Calculated properties

At the PET-OMat-S (machine-learned potential) level, Bi2 Sn1 Zn1 (No. 122) shows an energy of formation of 0.1 eV per atom.
At the DFT-LDA level, Ca6 F1 N1 Si1 Sn1 (No. 216) shows an energy of formation of -1.4 eV per atom.